crystal & case & method & remark & molecular adsorption energy (negative if bound) [eV] \\
\hline
TiN(100) (clean surface) & (benzene)(1,3-cyclohexadiene)ruthenium adsorbed on a full inhibitor layer of bis(dimethylamino)dimethylsilane (bound by SiMe2(NMe2)2 → SiC4H12N* + C2H6N*; 1.1 per nm²), cell footprint 1.78 nm² & rev-vdW-DF2//r2SCAN+rVV10 & not checked against measurements; its electronic state is in doubt & -0.62 \\
amorphous Al2O3 with 7.2 OH per nm² & bis(ethylcyclopentadienyl)ruthenium adsorbed on a full inhibitor layer of acetic acid (bound by AcOH + OH* → C2H3O2* + H2O; 5.4 per nm²), 1.11 nm² cell & r2SCAN+rVV10 & not checked against measurements; crowded by its periodic images; one patch of a glass that a learned potential made; the reference layer relaxed to a lower form; the slab has a lower form & -0.82 \\
bare Ru(0001) & bis(ethylcyclopentadienyl)ruthenium adsorbed on a full inhibitor layer of hexanethiol (bound by HexSH → C6H13S* + ½ H2; 5.7 per nm²), 1.57 nm² cell & optB88-vdW//r2SCAN+rVV10 & not checked against measurements & -0.57 \\
clean W(110) & tricarbonyl(cycloheptatriene)molybdenum adsorbed on a full inhibitor layer of bis(dimethylamino)dimethylsilane (bound by SiMe2(NMe2)2 → SiC4H12N* + C2H6N*; 1.3 per nm²), less one molecule per cell,, cell footprint 1.48 nm² & rev-vdW-DF2//r2SCAN+rVV10 & not checked against measurements; the adsorbed molecule has taken so much charge that it has all but reacted & -4.59 \\
a-TiO$_{2}$ (4.1 OH/nm²) bearing O-MoO$_{2}$Cl* from O-H* + MoO$_{2}$Cl$_{2}$ → O-MoO$_{2}$Cl* + HCl & H2 adsorbed, cell footprint 1.46 nm² & rev-vdW-DF2//r2SCAN+rVV10 & not checked against measurements; one patch of a glass that a learned potential made; the precursor's own reaction is doubtful & -0.04 \\
amorphous SiO2 with 4.1 OH per nm² & (diisopropylamino)silane adsorbed, 1.45 nm² cell & ωB97M-V//r2SCAN+rVV10 & not checked against measurements; one patch of a glass that a learned potential made; the reference surface relaxed to a lower form; the slab has a lower form & -1.09 \\
bare Cu(111) & ethanol adsorbed, 0.88 nm² cell & optB88-vdW//r2SCAN+rVV10 & not checked against measurements & -0.53 \\
amorphous Si3N4 with 4.3 NH2 and 4.3 NH per nm² & bis(ethylcyclopentadienyl)ruthenium adsorbed on a full inhibitor layer of methanesulfonic acid (bound by MeSO3H + NH2* → CH3SO3* + NH3; 3.4 per nm²), less one molecule per cell,, 1.16 nm² cell & r2SCAN+rVV10 & not checked against measurements; one patch of a glass that a learned potential made; the slab has a lower form & -0.89 \\
AlN(0001), with NH2 on three in four of the top Al atoms and NH3 on the rest & Hf(NO3)4 adsorbed, 1.00 nm² cell & r2SCAN+rVV10 & not checked against measurements; the adsorbed molecule has a nearly broken bond; the polar slab has an unscreened field & -0.92 \\
wurtzite CoO(0001) with 5.7 bridging OH per nm² (a model of cobalt's native oxide) & HfCl4 adsorbed on a full inhibitor layer of acetylacetone (enol) (bound by Hacac + OH* → C5H7O2* + H2O; 2.8 per nm²), 1.40 nm² cell & HSE06-D3(BJ)//r2SCAN+rVV10 & not checked against measurements; includes a rearrangement of the surface & -2.38 \\
clean Pt(111) & tetrakis(dimethylamido)hafnium adsorbed on a full inhibitor layer of acetylacetone (enol) (bound by Hacac → C5H7O2* + ½ H2; 2.4 per nm²), cell footprint 1.67 nm² & rev-vdW-DF2//r2SCAN+rVV10 & not checked against measurements & -0.68 \\
amorphous HfO2 with 6.7 OH per nm² & HfCl4 adsorbed on a full inhibitor layer of trimethoxy(propyl)silane (bound by Si(nPr)(OMe)3 + H* → SiC5H13O2* + CH4O; 2.5 per nm²), 1.19 nm² cell & r2SCAN+rVV10 & not checked against measurements; includes a rearrangement of the surface; it binds more strongly between the inhibitors; one patch of a glass that a learned potential made & -1.09 \\